GaAlWO$_6$ (100) (space group P$\bar{4}$2$_1$m, no. 113), 6.9 Å film by DFT-PBE → mean distance to the nearest neighbour 1.838 Å, distance between the film's outermost nuclei 6.728 Å, shortest distance between two atoms 1.752 Å
Sr2GaTaO6 (space group I4/m) by MACE-MPA-0+D3(BJ) (machine-learned potential) → formation energy -3.0 eV/atom
HfCo$_2$ (space group Fd$\bar{3}$m, no. 227) by DFT-PBEsol → lattice constant a 6.757 Å [experiment: a = 6.896 Å (C15, 298 K)]
Mg3Cd (space group Pm-3m), (111) surface, 7.5 Å film by DFT (r2SCAN) (remark: doubtful: it includes the strain energy of another functional's geometry) → surface energy 0.6 J/m2